Calculations on C16H4F6P2O2 (No. 2) with HSE06+D3(BJ) yield a lowest optical phonon at the zone centre (negative if imaginary) of 30.50 cm⁻¹.

With HISS+SOC, we obtain for Sr2YO3 (P-3m1) (P-3m1 order with 33% unlike pairs) a computed band gap of 0.0 eV.

With SCAN0, we obtain for Ba2AgSbO6 (No. 87) (under uniaxial strain of -2.4% in the [001] direction) a computed band gap of 2.8 eV.

When HNiO2 (phase not stated) is measured, the formation enthalpy is -391.2 kJ/mol (298 K). With hybrid DFT (HSE06), we obtain for HNiO2 (Pmn21) (remark: doubtful: it includes the strain energy of another functional's geometry) an energy of formation of -0.9 eV/atom.